First-principles data

According to r²SCAN, half-Heusler TiPtGe [F-43m, #216] has a density of 9.97 g/cm³, an energy above competing phases of -235 meV/atom and a cohesive energy of 5.71 eV/atom.
At the r2SCAN+rVV10 level, KPt2S3 [P-3m1, #164] shows a density of 6.41 g/cm³, an energy above competing phases of -29 meV/atom and a cohesive energy of 4.49 eV/atom. When KPt2S3 (phase not stated) is measured, the density is 6.44 g/cm³ (288 K).